Calculated properties

* Co2Ni2AsP [#74]: DFT-PBEsol (remark: doubtful: the cell and its end members may not have kept one structure) formation energy referenced to the P4/nmm phases of CoNiP and CoNiAs 12.82 meV/atom
* Co4Ni4As3P [#107]: r2SCAN+rVV10 formation energy referenced to the P4/nmm phases of CoNiP and CoNiAs 6.677 meV/atom